First-principles data

amorphous In-Ga-Zn oxide (In:Ga:Zn = 1:3:2), O atom (bonded to 2 Ga and 2 Zn; 2.63 Å from the defect) at interstitial H (charge -1; as H on metal; nearest metals Ga at 1.6 Å, Zn at 2.3 Å, Zn at 2.4 Å, Ga at 2.7 Å and Zn at 3.1 Å) by LAK on r²SCAN geometries (remark: such values missed their lab check; a learned potential made the glass; usually not the lowest form at this charge) => nuclear quadrupole coupling constant C_Q of ¹⁷O 3.06 MHz
non-crystalline In-Zn oxide of metal composition In:Zn = 1:1, O atom (bonded to 1 In and 3 Zn; 3.32 Å from the defect) at interstitial H (charge -1; as a hydroxyl; nearest metals Zn at 2.5 Å, Zn at 2.5 Å, In at 2.6 Å, In at 2.9 Å and In at 3.1 Å) by LAK on r²SCAN geometries (remark: such values missed their lab check; a learned potential made the glass; it may ionize in a larger cell; metals trap two of the electrons, and in HSE06 such forms are almost never as stable as charge +1; includes a lasting rearrangement of the glass) => nuclear quadrupole coupling constant C_Q of ¹⁷O -2.54 MHz
amorphous In-Ga-Zn oxide (In:Ga:Zn = 2:3:1), O atom (bonded to 1 In and 2 Ga; 3.00 Å from the defect) at an O vacancy holding one H (charge +1; as H on metal; the missing O was bonded to 1 In, 1 Ga and 1 Zn; nearest metals In at 1.7 Å, Zn at 2.1 Å, Ga at 2.4 Å, In at 3.2 Å and In at 3.4 Å) by HSE06 on r²SCAN geometries (remark: such values missed their lab check; a learned potential made the glass; includes a lasting rearrangement of the glass) => nuclear quadrupole coupling constant C_Q of ¹⁷O 5.69 MHz
non-crystalline In-Zn oxide of metal composition In:Zn = 1:2, O atom (bonded to 2 In and 1 Zn; 2.74 Å from the defect) at interstitial H (charge +1; as a hydroxyl; nearest metals In at 2.5 Å, In at 2.5 Å, In at 2.6 Å, In at 2.7 Å and In at 3.5 Å) by LAK on r²SCAN geometries (remark: such values missed their lab check; a learned potential made the glass; includes a lasting rearrangement of the glass; the sign means little, as η is near 1) => nuclear quadrupole coupling constant C_Q of ¹⁷O -3.46 MHz
non-crystalline In-Zn oxide of metal composition In:Zn = 2:1, O atom (bonded to 3 In and 1 Zn; 3.42 Å from the defect) at an O vacancy (charge 0; the missing O was bonded to 4 In; nearest metals In at 1.4 Å, In at 2.0 Å, In at 2.4 Å, In at 2.8 Å and Zn at 3.7 Å) by DFT-r2SCAN (remark: such values missed their lab check; a learned potential made the glass) => nuclear quadrupole coupling constant C_Q of ¹⁷O -2.27 MHz, quadrupolar asymmetry 0.53
amorphous In-Ga-Zn-O (In:Ga:Zn = 1:4:1), O atom (neighbours Ga at 1.84 Å (which has 4 O), Ga at 1.87 Å (4 O), Ga at 1.88 Å (4 O); 2.55 Å from the defect) at an O vacancy (charge 0; the missing O was bonded to 3 Ga; nearest metals Ga at 1.4 Å, Ga at 1.7 Å, Ga at 2.4 Å, Ga at 3.5 Å and In at 3.6 Å) by DFT-r2SCAN (remark: such values missed their lab check; a learned potential made the glass) => nuclear quadrupole coupling constant C_Q of ¹⁷O 5.53 MHz, quadrupolar asymmetry 0.28
amorphous In-Ga-Zn-O (In:Ga:Zn = 3:2:1), O atom (bonded to 3 In; 2.59 Å from the defect) at interstitial H (charge -1; as H on metal; nearest metals In at 1.9 Å, In at 1.9 Å, Zn at 2.3 Å, In at 2.7 Å and Ga at 3.3 Å) by HSE06 on r²SCAN geometries (remark: such values missed their lab check; a learned potential made the glass; usually not the lowest form at this charge) => nuclear quadrupole coupling constant C_Q of ¹⁷O 5.81 MHz
non-crystalline Ga-Zn oxide of metal composition Ga:Zn = 1:2, O atom (bonded to 1 Ga and 2 Zn; 3.54 Å from the defect) at interstitial H (charge +1; as a hydroxyl; nearest metals Zn at 2.4 Å, Ga at 2.4 Å, Zn at 2.5 Å, Zn at 2.7 Å and Ga at 2.9 Å) by DFT-r2SCAN (remark: such values missed their lab check; a learned potential made the glass) => nuclear quadrupole coupling constant C_Q of ¹⁷O 4.69 MHz, quadrupolar asymmetry 0.37